Computed values

Crystal, Symmetry, Case, Theory, Remark, Total magnetic moment per atom [μB/atom]
Mn6Co5Ni, Immm, -, r²SCAN, -, 2.10
FeRhPd, P4/nmm, "(100) surface, 6.7 Å film", r²SCAN, -, 1.50
CrIr, Cmmm, "(100) surface plane, 5.7 Å film", r²SCAN, doubtful, 0.15
YFe2GeP, I4mm, "(100) surface, 3.9 Å film", PBEsol+SOC, -, 0.40